formula & symmetry & system & functional & remark & result \\
\hline
F transfer from adsorbed SiF₃ to the Ni/Si-terminated NiSi(010) surface (unit cell with b < a < c) to give SiF₂* and F* & - & - & harmonic transition-state theory on optB88-vdW//rev-vdW-DF2 & the same calculation in rev-vdW-DF2 missed its lab check on barriers & log10 of the forward rate coefficient in s⁻¹ at 200 °C 8.3; log10 of the forward rate coefficient in s⁻¹ at 300 °C 9.1; log10 of the forward rate coefficient in s⁻¹ at 400 °C 9.6; log10 kb (s⁻¹ per site, unit coverages) at 300 °C 6.9 \\
ordered Hf₀.₅Zr₀.₅O₂ & P2₁ & point defect Ge(Hf), an ordered alloy & r2SCAN with HSE06 band edges & the host's gap may be too narrow; the carriers probably lie mostly on the host's atoms & (0/−2) transition level above the valence band 3.81 eV; (0/−2) transition level below the conduction band 1.90 eV \\
pristine m-WO₃(001) & - & ordered monolayer of the amine C12H27N (R-NH2 → RNH2*, R = dodecyl), 1.84 molecules per nm², 1 per cell & rev-vdW-DF2 & this kind of calculation missed its lab check & ML thickness (top atom of uncoated substrate to top atom of film, leaving out H) 5.5 Å \\
silicon–yttrium neutral-atom pair in isolation & - & lowest electronic state found, relative to the separate atoms & scalar-relativistic MP2 & not checked against measurements & E_int at R = 0.6 Å 617.9 eV; E_int at R = 0.7 Å 377.0 eV; E_int at R = 0.8 Å 247.3 eV; E_int at R = 0.9 Å 167.8 eV; E_int at R = 1 Å 113.3 eV; E_int at R = 1.1 Å 74.90 eV \\